First-principles data

Ti2WAl9 in P4/mmm, Ge substituting for Al (site 3 of 4), 1 in 18 / PET-MAD-S 1.6 (machine-learned potential) / substitution energy 0.44 eV
trigonal NiCu2Al3 in P-3m1 / PET-OMat-S (machine-learned potential) / lowest ω_opt(Γ) (< 0 if imaginary) 103.0 1/cm
BeGeAs2 in P3m1, (11-20) surface, 5.7 Å film / PET-MAD-S 1.6 (machine-learned potential) / γ_surf 0.78 J/m2
rhombohedral CsO3Cl in R3m / GGA-PBE / a-axis lattice constant 6.482 Å / ρ 3.333 g/cm³ / average distance from each atom to its closest neighbor 1.869 Å / mean nearest-neighbour (NN) distance of cesium for a coordination number of 9 3.325 Å; vs observed: a = 6.424, c = 8.254 Å, density = 3.57 g/cm³ (hexagonal, 298 K)
Y2PtZn in P4/mmm, neutral O interstitial, 32-atom cell / r²SCAN / N(E) within ~0.4 eV of EF 0.532 states/eV per atom
triclinic Mg4SnGeSi2N8 in P1 / GGA-PBEsol / me* 0.29 m₀
TaWN2 in P-6m2, (11-20) surface, 5.8 Å film / DFT-LDA (remark: doubtful: it includes the strain energy of another functional's geometry) / γ_surf 2.88 J/m2
trigonal Ti2HfCN2(10-10) in P-3m1, 8.0 Å slab / optB88-vdW / work function Φ 3.80 eV
WV3S4Te4 in P3m1, I substituting for Te (site 3 of 4), 6.25% I / rVV10 / N(E) within ~0.4 eV of EF 0.530 states/eV per atom / spin polarization ratio near the Fermi energy -27.10 % / total spin magnetic moment of the cell 10.23 μ_B / maximum atom-resolved spin moment 0.810 μ_B
monoclinic CoNiSi4 in C2/m / optB88-vdW / N(E) within ~0.4 eV of EF 0.198 states/eV per atom
rhombohedral Zn2PBr in R3m / PET-OMAD-S+D3(BJ) (machine-learned potential) (remark: without LO-TO splitting) / highest-frequency Γ mode without LO–TO splitting 371 1/cm
tetragonal indium metal(001) in I4/mmm, 13.7 Å slab / CHGNet 0.3.0 (machine-learned potential) / γ_surf 0.11 J/m2; vs observed: In (I4/mmm): mean surface energy = 0.63 J/m² (generally measured just below melting point)
trigonal Sn3Ge2Si(11-20) in P3m1, H-passivated thin film, t = 6.4 Å / GGA-PBEsol / centre-to-centre vertical distance between the film's highest and lowest atoms other than hydrogen 4.642 Å / smallest separation between two non-hydrogen atoms 2.414 Å
monoclinic CoNiBr4 in C2/m, two-dimensional crystal, 2L / GGA-PBEsol / E_vac − E_VBM 5.78 eV
10H-PbI2 in P3m1, sheet, 2 layers / rev-vdW-DF2 / E_vac − E_VBM 6.44 eV
rhombohedral BiInSe3 in R3m, two-dimensional crystal, 2L / PBE+D3(BJ) / harmonic average of the effective mass of holes over crystal directions 0.490 m₀